Pb2AlNbO6 in Fm-3m
functional: BEEF-vdW
elastic constant C<sub>44</sub>: 108.0 GPa
ν<sub>VRH</sub>: 0.278
v<sub>L</sub> (polycrystal): 5.805 km/s
aggregate shear-wave velocity V<sub>S</sub>: 3.219 km/s
elastic Debye temperature θ<sub>D</sub>: 460.2 K

Zr<sub>6</sub>RuSi<sub>2</sub> in P-62m, same cell size and shape as Zr<sub>6</sub>RuGa<sub>2</sub>
functional: SCAN
average DOS within approximately ±0.2 eV of the Fermi level: 0.980 states/eV per atom

Hf<sub>3</sub>CN<sub>2</sub> in C2/m
functional: WC
calculated E<sub>g</sub>: 0.00 eV

U<sub>2</sub>Fe<sub>3</sub>Si in P6<sub>3</sub>/mmc
functional: MACE-MPA-0 (machine-learned potential)
ΔE<sub>f</sub>: -0.37 eV per atom